{"compound": "Cs2CuVTe3S", "space_group": "P-1", "method": "r²SCAN", "calculated E_g (direct) [eV]": 1.17}
{"compound": "Cs3In2Sb3", "space_group": "Cmcm", "method": "r2SCAN+rVV10", "bulk modulus [GPa]": 16}
{"compound": "Bi2ZnO6", "space_group": "P42/mnm", "method": "r²SCAN", "magnetic moment [μ_B/atom]": 0.00}
{"compound": "SrZnGaSi5As2", "space_group": "P-3m1", "method": "Boltzmann equation in r2SCAN", "Wigner coherence term as a fraction of the total lattice thermal conductivity at room temperature (r2SCAN, Boltzmann transport) [%]": 5.37, "mean fractional phonon linewidth ⟨Γ/ω⟩ at room temperature from r²SCAN [%]": 0.9, "average lattice thermal conductivity at room temperature from the Boltzmann transport equation with r2SCAN [W/mK]": 12.81}
{"compound": "Cs4ZnSnBi2Te2", "space_group": "C2/m", "method": "HSE", "formation enthalpy [eV atom⁻¹]": -0.71}
{"compound": "Tl2In4GeSe8", "space_group": "P4", "method": "r2SCAN+rVV10", "magnetic moment [μ_B/atom]": 0.00}
{"compound": "BaHf(BO3)2", "space_group": "R-3", "system": "temperature: 300", "method": "HSE", "phonon thermal conductivity along c at room temperature from Boltzmann transport calculations with the HSE06 hybrid functional [W/mK]": 1.57}
{"compound": "BaPt3O4", "space_group": "Pm-3n", "method": "r²SCAN", "formation enthalpy [eV atom⁻¹]": -1.07}
{"compound": "Ga10WO15Se2", "space_group": "Pm", "method": "HSE06+D3", "formation enthalpy [eV atom⁻¹]": -1.84}
{"compound": "TiNiPd2", "space_group": "Cmcm", "method": "r²SCAN", "spin polarization P of the electric current (P < 0 for minority spin) [%]": 0.00, "lowest Drude plasma frequency in any crystal direction [eV]": 1.93, "intraband plasma frequency maximised over crystal directions [eV]": 2.36, "ρλ product [10⁻¹⁶ Ω m²]": 43.5, "best-axis ρλ product [10⁻¹⁶ Ω m²]": 29.3, "resistivity × electron MFP, worst axis [10⁻¹⁶ Ω m²]": 65.0}
{"compound": "LiNiGa2", "space_group": "P4/mmm", "method": "r2SCAN+rVV10", "shear modulus G [GPa]": 42, "Young modulus [GPa]": 109}
{"compound": "Ca2Fe2N3", "space_group": "C2/m", "method": "r²SCAN", "largest atomic magnetic moment [μ_B]": 2.84, "magnetization [T]": 0.00, "energy by which FM order is favored over the best competing order [meV per magnetic atom]": -519}
{"compound": "DyFeB4", "space_group": "P4/mmm", "method": "r²SCAN", "remark": "4f levels left out", "calculated energy band gap [eV]": 0.00}
{"compound": "nitryl fluoride(221) surface", "space_group": "Cmc21", "method": "r2SCAN+rVV10", "surface energy γ [J/m2]": 0.15}
{"compound": "ClO3F", "space_group": "R3m", "method": "r2SCAN+rVV10", "formation enthalpy [eV atom⁻¹]": -0.19}
{"compound": "In3Se", "space_group": "R-3m", "method": "r2SCAN+rVV10", "bulk modulus [GPa]": 42}